Formula  Case  Method  Remark  Si 2p CLS vs. the average BE inside defect-free Si [eV]
SiO2 on Si(111)  Si atom (bonded to 3 O at 1.61 to 1.63 Å and 1 Si at 2.33 Å; 1.2 Å from the defect's centre; 2.3 Å into the amorphous SiO2 from the interface) at an O vacancy (charge 0; 2.5 Å into the amorphous SiO2 from the interface) in a stack  r2SCAN ΔSCF on HSE06 geometries  atoms' shifts narrowly missed their lab check; one small model of the interface; the frozen core made Si's shifts 12% too large in test molecules; includes this model's interface dipole  2.77